First-principles data

DFT-PBEsol gives the Cr_{W} defect in rhombohedral tantalum tungsten molybdenum phosphide (TaWMoP3) [R3, No. 146] (substituted fraction x = 1/4) a substitution energy of 0.2 eV. DFT-PBEsol gives the Zr_{Cu} defect (site 2 of 2) in kesterite Cu2ZnGeTe4 (substituted fraction x = 1/8) a substitution energy of 0.1 eV. PET-MAD-S 1.6 (machine-learned potential) gives the Pb_{Mo} defect in cubic Mo-Ni compound Mo3Ni [Pm-3n, No. 223] (substituted fraction x = 1/24) a substitution energy of 1.7 eV. DFT-r2SCAN predicts that the Sr_{La} defect in rhombohedral lanthanum yttrium oxide (LaY3O6) [R3, No. 146] (substituted fraction x = 1/4) has a substitution energy of 4.0 eV. PET-OMat-S (machine-learned potential) predicts that the Sb_{Ca} defect in rock-salt calcia (substituted fraction x = 1/16) has a substitution energy of 5.8 eV. DFT-HSE06 predicts that the Pb_{Ir} defect in L10 VIr (substituted fraction x = 1/16) has a substitution energy of 1.7 eV. DFT-PBEsol gives the Ir_{Mg} defect (4-fold site) in orthorhombic Mg2SiO4 (magnesium orthosilicate) [Cmc21, No. 36] (substituted fraction x = 1/12) a substitution energy of 7.4 eV. DFT-HSE06 predicts that the Te_{Se} defect in tetragonal yttrium tin selenide (Y5SnSe4) [I4/m, No. 87] (substituted fraction x = 1/12) has a substitution energy of 0.9 eV.